Calculations on the reactant complex of the gas-phase ligand exchange Ti(CH3)Cl3 + Al(N(CH3)2)3 → Ti(N(CH3)2)(CH3)Cl2 + Al(N(CH3)2)2Cl (singlet state) with ωB97X-D3(BJ) yield a titanium–chlorine distance for the bond that the reaction cleaves of 2.20 Å, a Mayer bond order of the Ti–Cl bond broken in the reaction of 1.22, an aluminum–nitrogen distance for the bond that the reaction cleaves of 2.00 Å, a Mayer bond order of the Al–N bond broken in the reaction of 0.48, a Ti–N distance (bond formed in the reaction) of 1.96 Å and a Ti–N Mayer BO (bond made in the reaction) of 0.87.
With LAK on r2SCAN geometries, we obtain for an O atom (bonded to 2 In and 1 Ga at 1.83 to 2.12 Å) in amorphous In-Ga-Zn oxide (In:Ga:Zn = 3:1:1) (defect-free, quenched sample 5) (remark: such values missed their lab check; a learned potential made the glass) a ¹⁷O quadrupolar coupling constant C_Q of 2.74 MHz.
Calculations on the formation of V(OH)Cl$_{3}$I from VOCl$_{3}$ and HI via gas-phase addition with ωB97X-D3(BJ) yield an entropy change from separated reactants to the transition state on the singlet potential energy surface at 298 K and 1 bar of -143.0 J/(mol K) and a ΔZPVE from the separated reactants to the singlet TS of -1.0 kJ/mol.
Calculations on Cr incorporated on the Ga sublattice ($\mathrm{Cr_{Ga}}$) in GaSb (net spin moment: 3 μB for charge 0, 4 μB for charge -1) with HISS (remark: may be a broken-symmetry spin state; from an extrapolated curve; such values missed their lab check) yield a reorganisation energy λ for q = 0, starting at the q = -1 equilibrium geometry of 0.09 eV and a Huang–Rhys factor in charge state 0, starting from the geometry of charge state -1 of 11.
With rev-vdW-DF2, we obtain for an ordered monolayer of the alkene C20H40 (Ge-H* + R-CH=CH2 → Ge-CH2CH2R*, R = octadecyl) on Ge(111), with one H on each top Ge atom (4.81 molecules per nm², 2 per cell) (remark: this kind of calculation missed its lab check; such changes were mostly too negative) a surface-dipole contribution to the work function change on coating (vacuum-level step, no band bending) of -0.90 eV.
Calculations on an unsupported (101) nanosheet comprising 6 cationic layers of t-ZrO$_{2}$ (P42/nmc) (planes indexed in a 3.6 Å × 3.6 Å × 5.2 Å cell, no surface passivation, 2 substitutional Sm (Zr site, top cation layer) and 1 vacant O site per 45 Å² cell) with r2SCAN+rVV10 (remark: this method missed its lab check; the doped film is only metastable with the dopants in the middle) yield a Sm dopant segregation energy from the center of the film (negative favors segregation) of -0.650 eV per Sm.
With PBEsol on rescaled r2SCAN geometries, we obtain for a free-standing 0.71 nm thick (10-10) film of Ta$_{2}$N (space group P$\bar{3}$m1, trigonal) (8-layer slab, Ta-terminated on both sides, outermost Ta–Ta interlayer spacing 0.89 Å before relaxation, transport along [1$\bar{2}$10] at 300 K) (remark: not checked against measurements; functionals differ widely on its moments) a G$_{ball}$/W of 7.36 G₀/nm, a ballistic electrical conductance divided by cross-section area of 0.807 ×10¹⁵ S/m², a ratio of ballistic conductance per cross-sectional area to that of the bulk of 1.17 and a conductivity ratio σ/σ$_{bulk}$ assuming equal, constant relaxation times of 0.617.
Calculations on La incorporated on the Rh sublattice ($\mathrm{La_{Rh}}$) in RhSi (space group Pnma, orthorhombic) (chemical-potential range limited by precipitation of the pure elements or by vacancies forming spontaneously, without other compounds as competing phases) with PBEsol on r2SCAN geometries (remark: not checked against measurements) yield a defect formation energy of dissolved La, Rh-rich chemical potentials, bulk La reference of 3.52 eV and a defect formation energy of dissolved La, Si-rich chemical potentials, bulk La reference of 1.75 eV.
With ωB97M-V/SMD//B3LYP-D4, we obtain for the first transition state for oxidising the Al-N bond of the cluster AlCl₂(H₂O)-NH₂ (modelling AlN) with Br₂ in water (3 further explicit waters, etchant at 1 mol/L, multistep oxidation; at this point: N-Br forms) a Wiberg bond index (WBI) for the Al-N bond to the departing group of 0.56, an IAO net charge q(Al) of the central atom of 1.19 e and a charge of the departing N atom in the intrinsic atomic orbital basis of -1.04 e.
Calculations on MoBr$_{4}$* → MoBr$_{3}$* + Br* on Mo(110) precovered with 10.7 H/nm² (simulation cell of 1.12 nm² in the surface plane) with r2SCAN+rVV10//rev-vdW-DF2 (remark: the same calculation in rev-vdW-DF2 missed its lab check on clean surfaces' barriers; the clean surface's value is doubtful) yield a ΔE$_{a}$,app (covered − clean), with gas-phase reference states of 2.22 eV.
Calculations on an O atom (neighbours Ga at 1.87 Å (which has 4 O), Ga at 1.87 Å (4 O), Ga at 1.92 Å (4 O)) in non-crystalline In–Ga–Zn oxide with [In]:[Ga]:[Zn] = 2:3:1 (quenched sample no. 8, free of defects) with HSE06 ΔSCF on r2SCAN geometries (remark: not checked against measurements; a learned potential made the glass) yield an O 1s core-level binding energy shift relative to the O average in the defect-free film of 0.68 eV.
With r²SCAN, we obtain for a vacant Y site adjacent to Al incorporated on the Y sublattice ($\mathrm{Va_{Y}}$–$\mathrm{Al_{Y}}$) in C-type Y$_{2}$O$_{3}$ (charge state -3, on the Y site with 6 O neighbors at 2.28 Å and the Y site with 6 O neighbors at 2.25–2.33 Å) (remark: such values missed their lab check, which had only other elements) an initial-state shift in Y 3d core-electron binding energy (ΔCEBE) from its perfect-crystal value, for a single atom 2.8 Å from the defect center of -0.58 eV, an initial-state shift in Y 3d core-electron binding energy (ΔCEBE) from its perfect-crystal value, for a single atom 3.0 Å from the defect center of -0.86 eV, an initial-state shift in Y 3d core-electron binding energy (ΔCEBE) from its perfect-crystal value, for a single atom 4.4 Å from the defect center of -1.20 eV, an initial-state shift in Y 3d core-electron binding energy (ΔCEBE) from its perfect-crystal value, for a single atom 4.5 Å from the defect center of -0.90 eV, an initial-state shift in Y 3d core-electron binding energy (ΔCEBE) from its perfect-crystal value, for a single atom 4.7 Å from the defect center of -1.00 eV and an initial-state shift in Y 3d core-electron binding energy (ΔCEBE) from its perfect-crystal value, for a single atom 5.3 Å from the defect center of -0.95 eV.